Calculated properties

Bi₂CrSe₄ (No. 12) | r2SCAN+rVV10 | N(E_F) with SOC: 0.23 per eV per atom
DySc₂In₃Te₆ (No. 12) | r2SCAN+rVV10 | N(E_F) with SOC: 0.11 per eV per atom
La₆IrPt₅ (No. 12) | DFT-r2SCAN | N(E_F) with SOC: 0.49 per eV per atom | cohesive energy with SOC: 5.70 eV atom⁻¹
ZrCoRuSn (F-43m) | DFT-r2SCAN | N(E_F) with SOC: 0.34 per eV per atom
Ti₄CrBi₂ (No. 140) | DFT-r2SCAN | N(E_F) with SOC: 0.26 per eV per atom
Ti₂Ta₄Ge₃C₃ (No. 15) | DFT-r2SCAN | N(E_F) with SOC: 0.52 per eV per atom
EuTl₂ (No. 194) | DFT-r2SCAN | N(E_F) with SOC: 0.26 per eV per atom
Pt₃Ag₂Au (No. 164) | DFT-r2SCAN | N(E_F) with SOC: 0.43 per eV per atom
Ca3Cu8Sn4 (P63mc) | DFT-r2SCAN | N(E_F) with SOC: 0.37 per eV per atom
TiPd₂Pt (No. 123) | DFT-r2SCAN | N(E_F) with SOC: 0.22 per eV per atom
CoIrCl₆ (No. 1) | r2SCAN+U+rVV10 | N(E_F) with SOC: 0.34 per eV per atom
Y₂Au₃Al₄Ge (No. 115) | DFT-r2SCAN | N(E_F) with SOC: 0.36 per eV per atom